Simulation summary

| compound | symmetry | method | DD-r2SCANH minimum direct gap minus fundamental gap [eV] |
|---|---|---|---|
| rutile-type silica | - | DD-r²SCANH | 0.00 |
| Cl4 Cu1 Ga1 | P-43n | DD-r²SCANH with spin-orbit coupling | 0.00 |
| 2H-WS2 | P63/mmc | DD-r²SCANH with spin-orbit coupling | 0.22 |
| RbBiRh2O6 | R-3 | DD-r²SCANH with spin-orbit coupling | 0.31 |
| Cl3 Tl1 Zn1 | P63/mmc | DD-r²SCANH with spin-orbit coupling | 0.00 |
| Cu2 O4 Si1 Zn1 | C2/c | DD-r²SCANH with spin-orbit coupling | 0.00 |
| Ca2 Li2 O3 | R-3m | DD-r²SCANH | 0.42 |
| B1 Li1 O24 Si11 | P1 | DD-r²SCANH | 0.00 |